Computed values

triclinic CoO₈V₃ (P1, #1), at 300 kelvin by r²SCAN+U => κL along a 4.6 W/(m·K), b-direction phonon thermal conductivity kph 3.6 W/(m·K), lattice thermal conductivity along the c axis 3.4 W/(m·K)
melilite-type Be₂GeLa₂O₇, free carriers (electrons) by r²SCAN + spin-orbit coupling => Seebeck coefficient S at T = 600 K and doping concentration 1e+18 cm⁻³ -517 μV K⁻¹, Seebeck coefficient S at T = 600 K and doping concentration 1e+19 cm⁻³ -322 μV K⁻¹, Seebeck coefficient S at T = 600 K and doping concentration 1e+20 cm⁻³ -145 μV K⁻¹, Seebeck coefficient S at T = 600 K and doping concentration 1e+21 cm⁻³ -38 μV K⁻¹